Simulation summary

Crystal & System & Method & Remark & Result \\
\hline
gas-phase reaction MnCp(CO)2(PH3) → MnCp(CO)2 + PH3 & - & ωB97M(2)//PBE0-D3(BJ) & this method missed its lab check; far from the other functionals; a ground state's spin is unsure & bond-breaking enthalpy at 298 K 266.1 kJ mol⁻¹ \\
the gas-phase reaction GeCl2(thf) → GeCl2 + THF & thf: tetrahydrofuran & ωB97M(2)//PBE0-D3(BJ) & not checked against measurements & bond-breaking enthalpy at 298 K 79.4 kJ mol⁻¹ \\
gas-phase reaction Sn(CF3)Cl3 → Sn(CF3)Cl2 + Cl & - & CCSD(T)//PBE0-D3(BJ) & - & bond-breaking enthalpy at 298 K 353.0 kJ mol⁻¹ \\
gas-phase reaction TiCl2(NMe2)2 → TiCl(NMe2)2 + Cl & - & r2SCAN-D4//PBE0-D3(BJ) & - & bond-breaking enthalpy at 298 K 461.6 kJ mol⁻¹ \\
the gas-phase reaction SbH2Cl → SbH2 + Cl & - & r2SCAN-D4//PBE0-D3(BJ) & - & bond-breaking enthalpy at 298 K 315.7 kJ mol⁻¹ \\
gas-phase reaction OsO → Os + O & - & ωB97M-V//PBE0-D3(BJ) & not checked against measurements; unsure, as CCSD(T) disagrees; spin-orbit coupling is treated only roughly; a ground state's spin is unsure & bond-breaking enthalpy at 298 K 465.5 kJ mol⁻¹; reaction Gibbs free energy at 298 K and 1 bar 432 kJ mol⁻¹; reaction Gibbs free energy at 500 K and 1 bar 409 kJ mol⁻¹; reaction Gibbs free energy at 700 K and 1 bar 386 kJ mol⁻¹ \\
gas-phase reaction Mg(triaz)2 → Mg(triaz) + triaz & triaz: 1,3-diisopropyltriazenido & ωB97M(2)//PBE0-D3(BJ) & not checked against measurements & bond-breaking enthalpy at 298 K 423.2 kJ mol⁻¹ \\
gas-phase reaction ZnClI → ZnCl + I & - & ωB97M(2)//PBE0-D3(BJ) & - & bond-breaking enthalpy at 298 K 318.5 kJ mol⁻¹ \\
the gas-phase reaction AsH2I → AsH2 + I & - & ωB97M-V//PBE0-D3(BJ) & - & bond-breaking enthalpy at 298 K 187.9 kJ mol⁻¹; reaction Gibbs free energy at 298 K and 1 bar 153 kJ mol⁻¹; reaction Gibbs free energy at 500 K and 1 bar 129 kJ mol⁻¹; reaction Gibbs free energy at 700 K and 1 bar 105 kJ mol⁻¹ \\
the gas-phase reaction TaF5(NCMe) → TaF5 + MeCN & NCMe: acetonitrile & ωB97M(2)//PBE0-D3(BJ) & not checked against measurements & bond-breaking enthalpy at 298 K 94.6 kJ mol⁻¹ \\
gas-phase reaction GaMe3(NMe3) → GaMe3 + NMe3 & - & ωB97M-V//PBE0-D3(BJ) & this method missed its lab check & bond-breaking enthalpy at 298 K 86.7 kJ mol⁻¹; reaction Gibbs free energy at 298 K and 1 bar 34 kJ mol⁻¹; reaction Gibbs free energy at 500 K and 1 bar 0.0 kJ mol⁻¹; reaction Gibbs free energy at 700 K and 1 bar -32 kJ mol⁻¹ \\
the gas-phase reaction Te(iBu)2 → Te(iBu) + iBu & - & ωB97M(2)//PBE0-D3(BJ) & - & bond-breaking enthalpy at 298 K 227.1 kJ mol⁻¹ \\
gas-phase reaction ReF5 → ReF4 + F & - & r2SCAN-D4//PBE0-D3(BJ) & - & bond-breaking enthalpy at 298 K 402.3 kJ mol⁻¹ \\
gas-phase reaction InF2Cl → InFCl + F & - & r2SCAN-D4//PBE0-D3(BJ) & not checked against measurements & bond-breaking enthalpy at 298 K 425.6 kJ mol⁻¹ \\
gas-phase reaction SbBr → Sb + Br & - & CCSD(T)//PBE0-D3(BJ) & - & bond-breaking enthalpy at 298 K 242.3 kJ mol⁻¹ \\
gas-phase reaction Ti(MeCp)(NEtMe)3 → Ti(MeCp)(NEtMe)2 + NEtMe & - & ωB97M-V//PBE0-D3(BJ) & not checked against measurements & bond-breaking enthalpy at 298 K 260.9 kJ mol⁻¹; reaction Gibbs free energy at 298 K and 1 bar 194 kJ mol⁻¹; reaction Gibbs free energy at 500 K and 1 bar 149 kJ mol⁻¹; reaction Gibbs free energy at 700 K and 1 bar 105 kJ mol⁻¹ \\